Calculated properties

1. MoSeTe in #186: evGW0@r2SCAN computed electronic band gap 0.93 eV
2. Mg14GaSn in P4/mmm, neutral O interstitial, 32-atom cell: DFT (PBEsol) near-Fermi-level density of states (DOS, window half-width ≈ 0.4 eV) 0.395 states/eV per atom
3. NaInP in #12, neutral P vacancy (V_{P}), 36 atoms per supercell, pure elements as reference: hybrid DFT (HSE06) (remark: doubtful: it includes the strain energy of another functional's geometry) defect formation energy 1.87 eV
4. MnCo₈ in #139: PET-OMat-S (machine-learned potential) wavenumber of the lowest-lying optical phonon at the Brillouin zone centre (negative if imaginary) 146.8 cm⁻¹
5. Rh₂ZnIn₂(100) surface in #127, 13.0 Å thick film: DFT (PBEsol) near-Fermi-level density of states (DOS, window half-width ≈ 0.2 eV) 0.477 states/eV per atom
6. Mg6CoSn2 in P-62m, Cu substituting for Mg (13-fold site), 1 in 18: r2SCAN+rVV10 near-Fermi-level density of states (DOS, window half-width ≈ 0.4 eV) 0.404 states/eV per atom
7. Rh₄CuAl₅ in #123: hybrid DFT (HSE06) computed electronic band gap 0.00 eV
8. SrHfIr₂Al in #119, neutral Sr vacancy (V_{Sr}), 25 atoms per supercell, pure elements as reference: r2SCAN+SOC (remark: doubtful: it includes the strain energy of another functional's geometry) defect formation energy 3.43 eV
9. Co4GaSe8 in F-43m: DFT (PBEsol) bulk modulus K 70 GPa
10. CaSn₂S₄ in #40, neutral S vacancy (V_{S}) (3-fold site), 28-atom simulation cell: hybrid DFT (HSE06) computed width of the largest electronic gap close to EF 1.912 eV, computed energy gap between occupied and unoccupied states 1.912 eV
11. HgZn₄Te₅ in #44: MACE-MPA-0+D3(BJ) (machine-learned potential) wavenumber of the lowest-lying optical phonon at the Brillouin zone centre (negative if imaginary) 26.10 cm⁻¹
12. TiMo₆Al in #12, neutral Mo vacancy (V_{Mo}) (next to 1 Al, 10 Mo and 3 Ti), 24 atoms per supercell, pure elements as reference: DFT (PBEsol) defect formation energy 3.62 eV
13. Bi₂Se₂ClI in #156: vdW-DF3-opt1 computed width of the largest electronic gap close to EF 1.026 eV, computed energy gap between occupied and unoccupied states 1.026 eV
14. Sr₃InRhO₆ in #167, Ru on the Rh site (Ru_{Rh}), 1 in every 4 substituted: DFT (r2SCAN) net spin magnetic moment per cell 1 μB, largest atomic spin magnetic moment 0.659 μB
15. Sc₃Ir₃BGe₂ in #157, neutral Ge-on-Ir antisite (Ge_{Ir}), 27 atoms per supercell, pure elements as reference: DFT (r2SCAN) defect formation energy 1.57 eV
16. VSnS₄ in #31, atomically thin sheet, number of layers: 2: BEEF-vdW (remark: doubtful: the cells may differ in a second way, such as a distortion that only some of them made, so their differences needn't come from the stated change) near-Fermi-level density of states (DOS, window half-width ≈ 0.2 eV) 0.393 states/eV per atom
17. TaPdTe2 in P21/c, sheet, 1 layer: r2SCAN+D3(BJ) average nearest-neighbour interatomic distance 2.689 Å, z_max − z_min of the atomic positions 4.806 Å, unit-cell parameter a 6.382 Å, lattice parameter b 8.296 Å
18. Mg2Si in P-62m, As substituting for Si (site 2 of 2), 1 in 18: DFT (LDA) near-Fermi-level density of states (DOS, window half-width ≈ 0.4 eV) 0.237 states/eV per atom
19. Ti₅WZn₂(100) surface in #139, 4.5 Å thick film: DFT (r2SCAN) surface energy 2.04 J m⁻²
20. SrN(110) surface in #12, 9.0 Å thick film: DFT (PBEsol) surface energy 0.79 J m⁻²
21. In5Ga2As7 in R3m: DFT (PBEsol) (remark: doubtful: it relaxed to a cell whose proportions differ from the given one's by over 8%) computed energy gap between occupied and unoccupied states 0.000 eV
22. GdAlO₃ perovskite(100) surface, 5.3 Å thick film: DFT (r2SCAN) ionization energy 5.79 eV
23. cubic K₂GeF₆(110) surface, 11.6 Å thick film: DFT (LDA) ionization energy 8.85 eV
24. ScPtGa in #62, Zr on the Sc site (Zr_{Sc}), 1 in every 8 substituted: hybrid DFT (HSE06) substitution energy E_sub 0.37 eV